Computed values

Q: What does HSE give for Mn2MgPbF8 (space group Cmmm, No. 65)?
A: The computed min. direct gap is 5.15 eV and the computed band gap with SOC is 4.76 eV.